| formula | symmetry | method | result |
|---|---|---|---|
| ordered Cs0.5Rb0.5RuO4 | No. 12 | r2SCAN meta-GGA | hole effective mass along the b axis 7.4 m0 |
| MoO5S | No. 2 | r2SCAN+U | effective mass of holes in the [011] direction 0.22 m0; hole mass along an axis tilted 21° from [1−11] 26 m0 |